DFT (PBE) predicts that Na3MnCAsO7 (P21/m) has an effective mass of electrons of 0.53 m_0.
r²SCAN+D3(BJ) predicts that In$_{2}$SeS (R3m) has an effective mass of electrons of 0.14 m_0.
PBE+D3(BJ) predicts that Bi4Se2S3Te (Cm) has an effective mass of electrons of 0.18 m_0.
PBE+D3(BJ) gives ordered Sb₂S₀.₅Se₀.₅Te₂ (Cm, No. 8) (remark: doubtful: the gap is so narrow that the bands may be inverted) an effective mass of electrons of 0.24 m_0.
revPBE predicts that YGaO$_{3}$ (R$\bar{3}$c) has an effective mass of electrons of 0.49 m_0.
DFT (r2SCAN) gives ordered In₀.₂₅Ga₀.₂₅Al₀.₅P (Pm, No. 6) an effective mass of electrons of 0.28 m_0.
DFT (PBEsol) predicts that MgZnF$_{4}$ (I4$_{1}$md) has an effective mass of electrons of 0.49 m_0.
revPBE+U gives TaVNb$_{2}$O$_{10}$ (Pm) an effective mass of electrons of 1.55 m_0.